| Crystal | Case | Functional | Remark | ¹⁷⁷Hf HFC principal value Aii (lowest in magnitude) [MHz] | Intermediate-magnitude principal value of the ¹⁷⁷Hf hyperfine tensor [MHz] | Principal component of A(¹⁷⁷Hf) with the largest absolute value [MHz] |
|---|---|---|---|---|---|---|
| monoclinic hafnium dioxide | point defect Ag_{Hf}, charge 0, spin 1/2, about C1 symmetry, nucleus: Hf with 7 O at 2.07 to 2.16 Å, 2.07 Å from the atom with the most spin | hybrid DFT (HSE06) | the isotropic part lacks core polarization | -22.5 | -24.2 | -24.7 |